α-titanium (space group P63/mmc, No. 194), +1% uniaxial strain parallel to [0001] by PBEsol -> a 2.893 angstrom, cell length c 4.632 angstrom, crystal density 4.734 g/cm3, average distance from each atom to its closest neighbor 2.855 angstrom, minimum distance from Ti to its nearest neighbors 2.855 angstrom, maximum first-shell Ti–neighbour separation r_max 2.893 angstrom [experiment: unstrained Ti (hexagonal, P63/mmc): a = 2.951, c = 4.685 Å; unstrained Ti (α (hcp), P63/mmc): density = 4.54 g/cm³ (293 K)]
Pd3Al2 (space group I4/mmm) by r2SCAN -> a 3.048 angstrom, cell length c 15.38 angstrom, crystal density 8.670 g/cm3, average distance from each atom to its closest neighbor 2.560 angstrom
gamma-GeTe (space group Pnma) by r²SCAN+rVV10 (remark: doubtful: a label or description may not fit the structure that was computed) -> a 12.04 angstrom, b-axis length 4.182 angstrom, cell length c 4.295 angstrom, crystal density 6.152 g/cm3, average distance from each atom to its closest neighbor 2.833 angstrom, minimum distance from Te to its nearest neighbors 2.833 angstrom [experiment: GeTe (R3m): density = 6.2 g/cm³ (approximate)]
LiNbO3-type zinc metagermanate, -1% uniaxial strain parallel to [11-20] by r2SCAN -> a 5.017 angstrom, cell length c 13.08 angstrom, crystal density 6.542 g/cm3, average distance from each atom to its closest neighbor 1.887 angstrom, minimum distance from Ge to its nearest neighbors 1.862 angstrom, maximum first-shell Ge–neighbour separation r_max 1.958 angstrom
tungstic oxide (WO3) (space group P-421m, No. 113) by PBEsol -> a 7.575 angstrom, cell length c 3.875 angstrom, crystal density 6.925 g/cm3 [experiment: WO3 (P21/c): density = 7.27 g/cm³]
MgZnPb2Br8 (space group C2/m, No. 12), -1.5% uniaxial strain parallel to [010] by r²SCAN+D3(BJ) -> a 12.59 angstrom, b-axis length 7.864 angstrom, cell length c 9.440 angstrom, crystal density 5.215 g/cm3, average distance from each atom to its closest neighbor 2.724 angstrom, minimum distance from Mg to its nearest neighbors 2.701 angstrom
SrAg2Zn (space group R-3m) by r2SCAN -> a 4.573 angstrom, cell length c 16.07 angstrom, crystal density 6.311 g/cm3, average distance from each atom to its closest neighbor 2.822 angstrom
Al3As2Sb (space group P3m1, No. 156), external pressure of 1 GPa by r2SCAN -> a 4.100 angstrom, cell length c 20.31 angstrom, crystal density 3.959 g/cm3, average distance from each atom to its closest neighbor 2.494 angstrom, minimum distance from Sb to its nearest neighbors 2.582 angstrom, maximum first-shell Sb–neighbour separation r_max 2.657 angstrom
Ca3SnSe4 (space group P4/mmm) by HSE06 -> a 4.218 angstrom, cell length c 11.97 angstrom, crystal density 4.325 g/cm3, average distance from each atom to its closest neighbor 2.978 angstrom, minimum distance from Se to its nearest neighbors 2.970 angstrom, maximum first-shell Se–neighbour separation r_max 3.018 angstrom
Zr4Al (space group I4/m, No. 87) by r2SCAN -> a 7.086 angstrom, cell length c 4.317 angstrom, crystal density 6.004 g/cm3, average distance from each atom to its closest neighbor 3.031 angstrom
MgCdSeS (space group Pmm2, No. 25) by HSE06 -> a 3.865 angstrom, b-axis length 5.450 angstrom, cell length c 7.749 angstrom, crystal density 5.040 g/cm3, average distance from each atom to its closest neighbor 2.691 angstrom, minimum distance from Se to its nearest neighbors 2.672 angstrom
RhPdCuAl (space group F-43m, No. 216), +1% (111) biaxial strain by r2SCAN -> a 5.982 angstrom, crystal density 9.304 g/cm3, average distance from each atom to its closest neighbor 2.559 angstrom, minimum distance from Cu to its nearest neighbors 2.565 angstrom, maximum first-shell Cu–neighbour separation r_max 2.599 angstrom, strain along the (111) plane normal -0.683 %